Calculated properties

## Ca2Cd2SiGe (Imma)
LDA results
energy of mixing from CaCdGe and CaCdSi in the P4/nmm structure: 0.155 meV/atom

## Ru4PtNi (Cmmm)
r²SCAN results
formation energy: 0.06 eV/atom

## LaPdSi (lanthanum palladium silicide) (I41md)
PET-OMat-S (machine-learned potential) results
remark: without LO-TO splitting
highest zone-center phonon: 294 cm-1

## CsLiTa2O6 (cesium lithium tantalum oxide) (Pmm2)
TASK results
remark: doubtful
hole mass (harmonic mean over directions): 2.119 m_e

## intermetallic TiAlMoNi (Cmm2)
r²SCAN results
formation energy: -0.33 eV/atom

## intermetallic Hf2TiRh9 (P-3m1)
GAM results
calculated band gap: 0.00 eV

## CuPO4 (I-4)
PBEsol results
formation energy: -1.45 eV/atom

## Cd3PBrI2 (Pm), +0.75% axial strain in the [010] direction
r²SCAN+rVV10 results
calculated smallest direct gap: 1.704 eV